Compound & Symmetry & System & Functional & Remark & Result \\
\hline
Ga$_{2}$O$_{3}$ in the amorphous phase & - & Ga atom (bonded to 4 O; 2.65 Å from the defect) at an O vacancy with one H 3.0 Å away (charge -1; as H on metal; the missing O was bonded to 3 Ga; the metals nearest to the vacant site are Ga at 1.0 Å, Ga at 1.8 Å, Ga at 2.5 Å, Ga at 3.0 Å and Ga at 3.2 Å) & LAK on r²SCAN geometries & such values missed their lab check; a learned potential made the glass; metals trap two of the electrons; includes a lasting rearrangement of the glass & C_Q (e²qQ/h) of ⁷¹Ga 37.8 MHz \\
the reaction CH3CH(CH3)OH* → CH3CH(CH3)O* + H* on Ru(0001) precovered with 1.9 (MeCp) per nm² & - & 1.59 nm² cell & harmonic transition-state theory on optB88-vdW//rev-vdW-DF2 & the same calculation in rev-vdW-DF2 missed its lab check on clean surfaces' barriers; may be too fast, as any rise to the separated fragments isn't counted & decadic logarithm of the forward rate coefficient in s⁻¹ at 200 °C 8.2; decadic logarithm of the forward rate coefficient in s⁻¹ at 300 °C 9.0; decadic logarithm of the forward rate coefficient in s⁻¹ at 400 °C 9.6 \\
hexagonal La2O3 & P-3m1 & N on O's site next to Zr on La's site, charge +3, spin 1/2, on the O site with 4 La at a mean 2.39 Å, about C1 symmetry, nucleus: La with 7 O at 2.32 to 2.75 Å and 1 N at 3.26 Å, 3.26 Å from the atom with the most spin & PBEsol on HSE06 geometries & - & net spin within the atom's Voronoi cell 0.009 electrons \\
inward diffusion of O into Si-terminated hexagonal MoSi$_{2}$(10$\bar{1}$1) & - & the most weakly bound atom of an adsorbed layer of 5.6 O atoms/nm² (4 per cell), with the others left on the surface, from its most stable site on the surface to that up to 2.15 Å deep & RPBE + harmonic transition-state theory on rescaled rev-vdW-DF2 geometries and vibrations & not checked against measurements; rough, as the saddle is mainly a motion of other atoms; the saddle leads to a state with a displaced host atom & log₁₀ rate constant (s⁻¹) at 200 °C -9.8; log₁₀ rate constant (s⁻¹) at 300 °C -5.7; log₁₀ rate constant (s⁻¹) at 400 °C -2.8 \\
clean Si(111) 2×2, adatom/rest-atom reconstructed & - & surface Si atom (bonded to 4 Si; 1.0 Å below the adsorbate-free surface's top heavy atom) beside reacted AlMe2Cl (split into CH3AlCl (on Si) and CH3 (on Si)), coverage 0.65 per nm² & PBEsol ΔSCF on r²SCAN+rVV10 geometries & its lab check passed, but had no case like this; the real surface's full reconstruction is left out; other products may be lower & binding energy E$_{b}$ of the silicon 2p3/2 level with respect to the vacuum level of the surface without adsorbates (calibrated to one measured line) 104.61 eV; ΔBE(Si 2p3/2) vs. the substrate peak 0.39 eV \\
W-for-Cu substitution at the coincidence-site-lattice interface of θ-CuAl$_{2}$(001) (Al-terminated) and α-quartz SiO$_{2}$(0001) (O-terminated) & - & one solute atom per 1.08 nm², matched at 3:5 surface cells, rotated by 15°, SiO2 strained by 3.5% and -0.4% & PBEsol & the same calculation in r2SCAN missed its lab check; an idealized interface, with no sites tried inside the SiO2; the partner has distorted; the conductor would break within itself first; the fracture surfaces are metastable; the bare oxygen-rich face may have a lower form & free-surface minus interface segregation energy per solute atom (Rice-Wang, negative = embrittling), with the solute on the CuAl$_{2}$ fracture surface 0.74 eV \\
an extra Ni atom in amorphous MgSiO3 & - & charge +1, mean over cells & HSE06 on r²SCAN geometries & not checked against measurements; a learned potential made the glass & diffusion barrier for 10 Å of travel starting at the global-minimum site 1.84 eV \\
a-InZnO (In:Zn = 1:2) & - & In atom (bonded to 6 O; 3.31 Å from the defect) at interstitial H (charge -1; as a hydroxyl; nearest metals Zn at 2.2 Å, In at 2.5 Å, Zn at 2.5 Å, Zn at 2.6 Å and Zn at 2.7 Å) & r2SCAN & such values missed their lab check, which had only other elements; a learned potential made the glass; it may ionize in a larger cell; metals trap two of the electrons, and in HSE06 such forms are almost never as stable as charge +1; includes a lasting rearrangement of the glass & ¹¹⁵In quadrupolar coupling constant C_Q -98 MHz; quadrupolar asymmetry 0.77 \\
NiF2(110) & - & reaction Ni(OCH3)* + F* + Si(CH3)3(OCH3)(g) → Ni(OCH3)2* + SiF(CH3)3(g) at a top Ni atom (originally bonded to 5 F), 1.20 nm² cell & HSE06-D3(BJ)//r²SCAN+rVV10 & not checked against measurements & ΔE$_{rxn}$ for the ligand-uptake step -0.29 eV \\
polar o-HfO$_{2}$ with 12.5% of the cations replaced by Ce & - & (001) film at -2% biaxial strain, one quasi-random Hf28Ce4O64 cell, uniform polarization reversal through the tetragonal structure & HSE06 on r²SCAN+rVV10 geometries & not checked against measurements & transition-state energy for polarization switching, relative to the initial polar state 53.8 meV per formula unit \\
reaction [Co(H$_{2}$O)$_{6}$]²⁺ + C$_{6}$H$_{18}$N$_{4}$ ⇌ [Co(C$_{6}$H$_{18}$N$_{4}$)(H$_{2}$O)$_{2}$]²⁺ + 4 H$_{2}$O in aqueous solution & - & ligand, in any protonation state: triethylenetetramine & ωB97M-V/SMD//B3LYP-D4 with no outer waters & this method missed its lab check; the method's mean absolute error on like measurements is 9.3 log units & decadic logarithm of the complexation constant at 25 °C 24.6; standard-state reaction Gibbs free energy (25 °C) -140.6 kJ mol⁻¹ \\
Cu(111) (clean surface) & - & Si atom (in SiH2; bonded to 2 H, and to 3 Cu of the surface) of the adsorbed product of the step SiH2Cl* → SiH2* + Cl* (earlier: SiH2Cl2 dissociates at its bond to Cl), coverage 1.14 per nm² & r²SCAN ΔSCF on r²SCAN+rVV10 geometries & not checked against measurements; the product may have lower forms & work-function-corrected Si 2p3/2 BE shift (adsorbate-free surface Φ added) relative to Si coordinated by 2 H and 2 Cl in gas-phase SiH$_{2}$Cl$_{2}$ -4.93 eV; ΔE$_{B}$(Si 2p3/2), initial-state part (vs. Si bound to 2 H and 2 Cl in gas-phase SiH$_{2}$Cl$_{2}$, adsorbate-free surface WF added) -0.96 eV; final-state (screening) part of the Si 2p3/2 shift (relative to Si bonded to 2 H and 2 Cl in gaseous SiH2Cl2, after adding the adsorbate-free surface's work function) -3.97 eV \\
bixbyite diindium trioxide & - & silicon atom occupying an indium lattice site paired with a zinc atom occupying an indium lattice site, charge +1, spin 1/2, on the In site with 6 O at a mean 2.19 Å and the In site with 6 O at a mean 2.19 Å, about C1 symmetry, nucleus: In with 6 O at 2.14 to 2.41 Å, 2.19 Å from the atom with the most spin & PBEsol on HSE06 geometries & a lower, rearranged state exists & quadrupolar coupling constant C$_{Q}$ of ¹¹⁵In 201 MHz; net spin within the atom's Voronoi cell -0.001 electrons \\
unmodified nickel (111) & - & ordered monolayer of the thiol C18H38S (R-SH → RS* + ½ H2, R = octadecyl), 3.85 molecules per nm², 1 per cell & rev-vdW-DF2 & - & number of gauche defects in the chains 0 per cell; mean number of adsorbate–substrate bonds 3 per molecule; average length of the bonds between the molecule's sulfur and surface nickel 2.20 angstrom \\
clean GaAs(110) (ε$_{∥}$ = +3.0%) & - & neutral Al atom on Ga's site, 1.44 nm² cell & ωB97M-V//r²SCAN+rVV10 & r2SCAN+rVV10 missed its lab check & surface segregation energy from the 6th atomic layer, negative if favorable 0.23 eV; total-energy difference E$_{2nd}$ layer − E$_{6th}$ layer -0.03 eV; energy change on moving the atom from the sixth layer to the third layer 0.01 eV; E(layer 4) − E(layer 6) 0.00 eV \\
tetragonal (P42/nmc) Hf0.5Zr0.5O2 with Ho on 18.8% of the cation sites and compensating vacancies on 4.69% of the O sites & - & stress-free, one quasi-random Hf13Zr13Ho6O61 cell & r2SCAN & the same calculation in r2SCAN+rVV10 missed its lab check; the tetragonal cell is distorted, and is tetragonal only on average; nearer to cubic than to tetragonal & mean strain-clamped static permittivity, electronic plus ionic 30.8; lowest principal clamped static permittivity ε^S 27.1; intermediate principal value of the clamped static dielectric tensor 27.4; largest principal static relative permittivity ε^S 37.9 \\